Calculated properties

crystal  space group  system  theory  result
InCl  Cmcm  +2.4% axial strain in the [010] direction  PBEsol  lowest optical phonon at the zone centre (negative if imaginary) 25.68 cm⁻¹
ordered Pt₂Ge₀.₅Si₀.₅  P6̄m2  -  PBE  density 15.66 g/cm³; mean distance to the nearest neighbour 2.550 Å; lattice constant a 4.162 Å; lattice constant c 6.230 Å; mean distance from the Pt site to its first shell of neighbours 2.812 Å